Simulation summary

- W in place of one Si atom 5.1 Å below the Si-terminated C49-TiSi2(021) surface, axes a < c < b: r2SCAN+rVV10 on rescaled rev-vdW-DF2 geometries (remark: the same calculation in rev-vdW-DF2 missed its lab check on pure metals; the real surface would probably be partly covered by its own adatoms) substitution energy (W taken from solid W, Si returned to solid Si) 2.74 eV
- In in place of one Rh atom 1.2 Å below the Rh(110) surface: r2SCAN+rVV10 on rescaled rev-vdW-DF2 geometries (remark: the same calculation in rev-vdW-DF2 missed its lab check on pure metals) substitution energy (In taken from gaseous InH3 minus 3/2 H2, Rh returned to solid Rh) -3.05 eV, segregation energy (from the like site 5.2 Å deep, negative if this site is favored) -0.59 eV
- one O atom filling a single Si vacancy 5.0 Å beneath the Ni/Si-terminated (010) facet of NiSi, indexed with b < a < c, O off-site after relaxation: rev-vdW-DF2 (remark: this method missed its lab check on pure metals) substitution energy (O taken from gaseous H2O minus H2, Si returned to solid Si) 3.07 eV
- As_Mo defect 4.1 Å beneath the Si-terminated (110) surface of Mo3Si: rev-vdW-DF2 (remark: this method missed its lab check on pure metals) substitution energy (As taken from gaseous AsH3 minus 3/2 H2, Mo returned to solid Mo) 0.94 eV
- one Sc atom filling a single Ni vacancy 2.1 Å beneath the Al/Ni-terminated (110) facet of NiAl: rev-vdW-DF2 (remark: this method missed its lab check on pure metals) substitution energy (Sc taken from solid Sc, Ni returned to ferromagnetic solid Ni) 1.40 eV, segregation energy (from the like site 4.2 Å deep, negative if this site is favored) -0.48 eV
- C in place of one Ir atom 3.8 Å below the Ir(100) surface, C relaxes off the site: rev-vdW-DF2 (remark: this method missed its lab check on pure metals; the real surface reconstructs, unlike this one) substitution energy (C taken from gaseous CH4 minus 2 H2, Ir returned to solid Ir) 4.42 eV
- one I atom filling a single Ru vacancy 4.2 Å beneath the Al/Ru-terminated (110) facet of RuAl: r2SCAN+rVV10 on rescaled rev-vdW-DF2 geometries (remark: the same calculation in rev-vdW-DF2 missed its lab check on pure metals; the slab may have a lower magnetic state) substitution energy (I taken from gaseous HI minus ½ H2, Ru returned to solid Ru) 4.09 eV
- Mo_W in WSi2(112) (tetragonal, Si-terminated, site depth 5.1 Å): BEEF-vdW on rescaled rev-vdW-DF2 geometries (remark: the same calculation in rev-vdW-DF2 missed its lab check on pure metals) substitution energy (Mo taken from solid Mo, W returned to solid W) -0.49 eV